Simulation summary

Task: estimate the r2SCAN-D4//ωB97X-D3(BJ) result for the gas-phase ion-pair formation e⁻ + (SiMe2OMe)2O → (CH3)2SiOSi(CH3)2OCH3⁺ (rearranged) + OCH3⁻ + e⁻ (parent molecule: 1,3-dimethoxytetramethyldisiloxane) (remark: not checked against measurements).
Answer: thermochemical threshold energy at 0 K 8.39 eV

Q: What does HSE06 on r2SCAN geometries give for interstitial Y in a-SiN:H with 20 at.% H (defect charge +1, ensemble average over cells) (remark: not checked against measurements; the glass is a bond-switching model; a lower path may be missing)?
A: The barrier to migrate 10 Å from its lowest site is 4.02 eV.

Task: estimate the ωB97X-D3(BJ) result for the gas-phase oxidative addition Ru(acac)2(CO) + HCl → RuH(acac)2Cl(CO) (acac: acetylacetonate).
Answer: Hirshfeld charge on the Ru in the first reactant 0.49 e, Cl-H distance (reacting bond in the second reactant) 1.28 Å, Cl-H Mayer bond order (reacting bond in the second reactant) 0.99 and Hirshfeld charge on the Cl in the second reactant -0.13 e

Task: estimate the GGA-PBEsol result for rutile TiO2 with 2 Y for Ti and 1 O vacancy in 8 formula units (lowest arrangement found, (001) film at +2% biaxial strain, space group Imm2, the ideal rutile cell's axes a ≤ b, single domain at 0 K and fixed strain) (remark: the same calculation in r2SCAN+rVV10 missed its lab check; undoped rutile TiO2 comes out much too soft).
Answer: lowest principal static permittivity 14.1, middle principal static permittivity 39.8 and highest principal static permittivity 63.0

Task: estimate the HSE result for nitrogen substituting for oxygen in amorphous gallium zinc oxide with Ga:Zn = 1:5 (on a fourfold-coordinated O site with Zn neighbors at 1.93, 1.95, 1.95 and 2.02 Å in the defect-free host) (remark: a learned potential made the glass; not checked against measurements, and a related check on crystals missed; a single hole may be bound too weakly; one site in one model).
Answer: transition level below conduction band (+1/0) 1.50 eV, transition level below conduction band (0/-1) 1.16 eV, transition level above valence band (+1/0) 0.99 eV and transition level above valence band (0/-1) 1.33 eV

Q: What does DD-RSH-CAM give for W on La's site in hexagonal La2O3 (space group P-3m1) (remark: a further charge may be stable)?
A: The highest stable charge is 3 e and the lowest stable charge is -3 e.

Q: What does CCSD(T)//ωB97X-D3(BJ) give for the gas-phase dissociation As(NH2)2 → As(NH2) + NH2 (remark: not checked against measurements; a ground state's spin is unsure)?
A: The bond dissociation energy at 0 K is 2.80 eV.

Task: estimate the HSE result for Cr on Cd's site in zinc-blende CdS (space group F-43m).
Answer: distance from the Cr atom to its nearest neighbour, S (charge +2) 2.23 Å, displacement of the Cr atom from the lattice site (charge +2) 0.03 Å, distance from the Cr atom to its nearest neighbour, S (charge +1) 2.33 Å, displacement of the Cr atom from the lattice site (charge +1) 0.08 Å, distance from the Cr atom to its nearest neighbour, S (charge 0) 2.42 Å and displacement of the Cr atom from the lattice site (charge 0) 0.04 Å

Q: What does binary-encounter-Bethe (BEB) theory on Hartree-Fock orbitals with an ωB97M-V threshold give for gaseous PdBr (name: palladium monobromide) (remark: not checked against measurements; its ionization threshold is unsure; Hartree-Fock's electronic state may differ from DFT's)?
A: The total electron-impact ionization cross section at 10 eV is 0.284 Å², the total electron-impact ionization cross section at 12 eV is 1.26 Å², the total electron-impact ionization cross section at 15 eV is 2.87 Å², the total electron-impact ionization cross section at 20 eV is 5.27 Å², the total electron-impact ionization cross section at 30 eV is 8.01 Å² and the total electron-impact ionization cross section at 50 eV is 9.87 Å².

Q: What does ωB97M-V//ωB97X-D3(BJ) give for the gas-phase ion-pair formation e⁻ + RhCp(CO)(SMe2) → RhCp(CO)⁻ + Me2S⁺ + e⁻ (remark: not checked against measurements)?
A: The thermochemical threshold energy at 0 K is 8.78 eV.

Task: estimate the r2SCAN+rVV10 result for the etch step *Al + *OH + HF(g) + NH3(g) → *Al-F + H2O(g) + NH3(g) (HF turning OH into H2O, with NH3 as the proton's relay) on OH/H2O-terminated AlN(0001) (3:1 ratio, all topmost Al sites occupied) (simulation cell of 1.00 nm²) (remark: not checked against measurements; a barrierless path may exist; a better way to the gas may need less; a higher saddle may lie on the way; other bonds change too; the polar slab has an unscreened field; the saddle covers only a later part of the step; the surface is metastable, as it has a lower form).
Answer: overall barrier (largest rise from any state to a later one, desorption included) 1.49 eV

Q: What does HSE06 on r2SCAN+rVV10 geometries give for zinc blende GaN doped with 16.7% Sc on the cation sites (zero external stress, random alloy modelled by one Ga40Sc8N48 SQS) (remark: not checked against measurements)?
A: The energy relative to the wurtzite phase is 23.3 meV per formula unit.

Task: estimate the HSE result for a hafnium vacancy in zircon-type HfSiO4 (charge -3, spin 1/2, about Cs symmetry, nucleus: O with 1 Si at 1.61 Å and 2 Hf at 2.13 to 2.30 Å, 2.74 Å from the atom with the most spin, mean of 2 alike) (remark: this charge is never the stable one; the sign means little, as η is near 1).
Answer: quadrupole coupling eQVzz/h of ¹⁷O -2.87 MHz and field-gradient asymmetry η 0.93

Task: estimate the LAK on r2SCAN geometries result for an O atom (neighbours Zn at 1.95 Å (which has 4 O), Zn at 1.99 Å (4 O), Zn at 2.06 Å (4 O), In at 2.22 Å (4 O); 2.88 Å from the defect) at an O vacancy holding one H (charge 0; as H on metal; the missing O was bonded to 1 In and 3 Zn; nearest metals In at 1.9 Å, Zn at 1.9 Å, In at 2.4 Å, In at 2.6 Å and Zn at 3.2 Å) in a-InZnO (In:Zn = 1:2) (remark: not checked against measurements; a learned potential made the glass; it may ionize in a larger cell; this form is never the stable one in HSE06).
Answer: isotropic ¹⁷O hyperfine coupling -46.2 MHz, principal ¹⁷O hyperfine value (smallest in size) -36.9 MHz, principal ¹⁷O hyperfine value (middle in size) -37.3 MHz and principal ¹⁷O hyperfine value (largest in size) -64.5 MHz

Task: estimate the HSE06 on r2SCAN geometries result for an O atom (bonded to 2 In and 1 Ga; to 2 In and 2 Ga without the defect; 3.30 Å from the defect) at an O vacancy holding one H (charge -1; as H on metal; the missing O was bonded to 1 Ga and 3 Zn; nearest metals Zn at 1.8 Å, Zn at 1.9 Å, Zn at 2.0 Å, Ga at 3.0 Å and In at 3.3 Å) in amorphous InGaZnO4 (a-InGaZnO4) (remark: such values missed their lab check; a learned potential made the glass; it may ionize in a larger cell; metals trap two of the electrons, and in HSE06 such forms are almost never as stable as charge +1).
Answer: quadrupole coupling C_Q of ¹⁷O 4.57 MHz

Q: What does RPBE//rev-vdW-DF2 give for CH3C(CH3)C(CH3)CH3 on Ru(10-11) (remark: the same calculation in rev-vdW-DF2 missed its lab check)?
A: The adsorption energy (negative if bound) is 0.26 eV and the formation energy (against CH4(g) and H2(g)) is 5.49 eV.